formula; case; method; remark; ¹⁷O quadrupole coupling constant (C_Q) [MHz]
low-density non-crystalline InGaZnO4 (mass density 5.24 g/cm³); O atom (bonded to 1 In and 2 Ga at 1.81 to 2.64 Å), defect-free quenched configuration #4; r2SCAN with semicore states; "such values missed their lab check; a learned potential made the glass"; 4.34